Simulation summary

Formula  Symmetry  Method  Result
AgSe₅  #9  r²SCAN+rVV10  nearest neighbours (Se–Se) 2.33 Å; nearest neighbours (Ag–Se) 2.56 Å
Ag₂InAl₂  #127  r²SCAN  absorption of a small sphere in water (400 to 700 nm) 7.8 μm²/μm³; absorption of a small sphere in water (700 to 1350 nm) 2.2 μm²/μm³